Simulation summary

reaction Co(tmeda)Cl2* → Co(CH3N(CH2)CH2CH2N(CH3)CH3)Cl2* + H* on Si-terminated CoSi2(111) precovered with 8.1 Cl per nm², 1.49 nm² cell, tmeda: tetramethylethylenediamine by harmonic transition-state theory on optB88-vdW//rev-vdW-DF2 (remark: the same calculation in rev-vdW-DF2 missed its lab check on clean surfaces' barriers; the surface itself rearranges; the barrier may be far too high, as the path may not begin at the reactant's lowest pose; may be too fast, as any rise to the separated fragments isn't counted) -> decadic logarithm of the forward rate coefficient in s⁻¹ at 200 °C -13.5, decadic logarithm of the forward rate coefficient in s⁻¹ at 300 °C -9.1, decadic logarithm of the forward rate coefficient in s⁻¹ at 400 °C -6.1
reaction CH₃OH* → CH₃* + OH* on Ir(111) precovered with 3.1 acac per nm², 1.61 nm² cell, acac: acetylacetonate by RPBE//rev-vdW-DF2 (remark: the layer has a lower arrangement that the search missed; the search may have missed a lower arrangement of the layer; only an estimate, as no saddle converged) -> forward activation barrier from the adsorbed reactant 2.57 eV, transition-state energy relative to the gas-phase reactant 2.64 eV
a free-standing (001) film of 6 cation layers cut from polar orthorhombic (Pca21) HfO2, polar axis c, 1×2 cell, with 2 × (OH⁻ added on the positive face and H⁺ added on the negative face), doped with 1 N for O and 1 F for O per 52 Å² cell, dopants in the outermost cation layer at the polarization's positive face by r2SCAN+rVV10 (remark: not checked against measurements; includes a lasting rearrangement of the host) -> mean doping-induced bond-vector change in cation layer 1 from the positive polar face 0.07 Å, mean doping-induced bond-vector change in cation layer 2 from the positive polar face 0.03 Å, mean doping-induced bond-vector change in cation layer 3 from the positive polar face 0.01 Å, mean doping-induced bond-vector change in cation layer 4 from the positive polar face 0.00 Å, mean doping-induced bond-vector change in cation layer 5 from the positive polar face 0.00 Å, mean doping-induced bond-vector change in cation layer 6 from the positive polar face 0.00 Å
m-ZrO₂, Ge–Si complex (Ge_Zr–Si_Zr), net charge -2 e by r2SCAN meta-GGA (remark: such values missed their lab check) -> initial-state ΔBE(O 1s) vs. defect-free crystal (single atom at r = 4.4 Å from defect center) -0.49 eV
sapphire (Al₂O₃), Li on the Al site (Li_Al), N↑ − N↓ equivalent to 2 μB at q = +2 and 1 μB at q = +1 by r2SCAN meta-GGA (remark: the spin is unsure; one charge would lose its carrier to a band; such values missed their lab check) -> ħΩ (charge +2, +2/+1 configuration coordinate) 42 meV, relaxation energy in charge state +1, from the equilibrium geometry of charge state +2 0.69 eV, HR factor, q = +1, starting at the q = +2 geometry 7.9, ħΩ (charge +1, +2/+1 configuration coordinate) 70 meV, emission FWHM at 0 K for electron capture in charge state +2 0.58 eV
AlH(CH₃)I(ads) → AlH(CH₃)(ads) + I(ads) on Al/Cu-terminated θ-CuAl₂(101) by rev-vdW-DF2 (remark: this method missed its lab check; the saddle has no imaginary mode on a rigid slab) -> forward activation barrier from the adsorbed reactant 0.04 eV, transition-state energy relative to the gas-phase reactant -1.61 eV
TiN (space group Fm3̄m), close-packed A-type ledge, whose riser is a square microfacet, on the (111) face (nitrogen termination), no reconstruction, monolayer-high by DFT (PBEsol) (remark: not checked against measurements; the unreconstructed terrace may be unstable against steps; fitted to a few narrow terraces) -> A in the step energy per length β(w) = β0 + A/w² (w = terrace width) 1941 meV Å
amorphous In-Ga-Zn-O (In:Ga:Zn = 1:4:1), Zn atom (bonded to 4 O at 1.92 to 2.07 Å), pristine structure from quench run 6 by HSE06 on r2SCAN geometries (remark: such values missed their lab check; a learned potential made the glass) -> electric quadrupole interaction constant C_Q(⁶⁷Zn) -21.4 MHz
(2×1)-reconstructed Ge(100) surface with each dimer atom capped by a single H, etch step (*Ge)2Ge(OH)2 + H2O(g) + NH3(g) → (*Ge)Ge(OH)3 + *GeH + NH3(g) (H2O breaking the Ge-Ge back bond, with NH3 as the proton's relay; once the site has reacted with 1 H2O), 1.28 nm² supercell by r2SCAN+rVV10 (remark: not checked against measurements) -> energy of co-adsorption of both molecules prior to reaction (exothermic negative) -1.04 eV, E_rxn (non-interacting products minus non-interacting reactants) 0.22 eV, reaction energy ΔEr (free reactants to adsorbed products, desorption excluded) -0.31 eV, desorption energy E_des of the volatile product 0.53 eV
quartz (SiO₂) (space group P3₂21), Sn–vacancy complex (Sn_Si–V_Si), N↑ − N↓ equivalent to 0 μB at q = -2 and 1 μB at q = -3 by HISS (remark: the same atoms are lower as another defect; a lower electronic state was found; it has rearranged away from the named sites; one charge is never the lowest (negative U); an unsure charge correction; one vibration describes it poorly; from an extrapolated curve; such values missed their lab check) -> HR factor, q = -3, starting at the q = -2 geometry 52
bare In0.5Ga0.5As(110), etch step HF(g) → F (on 1 Ga) + H (on 1 As) (HF splitting its H-F bond, starting over Ga and As), 1.46 nm² cell by r2SCAN+rVV10 (remark: the alloy is an ordered stand-in) -> zero-point energy correction to the barrier relative to the adsorbed reactant -0.13 eV, ΔE_ZPE of the transition state vs. separated reactants -0.08 eV, change in zero-point energy upon adsorption, before reaction 0.05 eV, ΔE_ZPE for forming the product from the separated reactants 0.00 eV
Y-O bond scission in Y(OH)₂(H₂O)-OSi(OH)₃ (Y silicate cluster model) by aqueous HF in the presence of H₃O⁺, extra explicit H2O: 3, etchant: 1 mol/L, preassociated, pathway: metal binds incoming ligand first by ωB97M-V/C-PCM//B3LYP-D4 (remark: this method missed its lab check; includes the metal's uptake of water; the metal may hold too few waters; forms with a further bridge, which can be much lower, were left out) -> ΔG of the reactant complex vs. separated reactants (25 °C) -215.8 kJ/mol, Gibbs free energy of the first transition state (Y-F bond formation) relative to the separated reactants at 25 °C -185.2 kJ/mol, ΔG of the intermediate vs. separated reactants (bond intact, new ligand other than H2O on the metal, 25 °C) -229.8 kJ/mol, relative free energy of TS2 at 25 °C (Y-O cleavage, separated reactants taken as zero) -188.3 kJ/mol, product-complex free energy at 25 °C, referenced to the free reactants -203.3 kJ/mol